Simulation summary

oxygen-vacancy–hydrogen complex near the interface of an amorphous Al2O3 film on amorphous InGaZn4O7, 6.4 Å into the a-InGaZn4O7 from interface 1 by DFT-r2SCAN (remark: one site in one model; the passivant doesn't stay bonded at the defect; includes a wider rearrangement of the stack; not checked against measurements) => binding energy (positive if bound) relative to interstitial H 6.9 Å into the amorphous InGaZn4O7 (Fermi level at the CBM of amorphous InGaZn4O7) 0.12 eV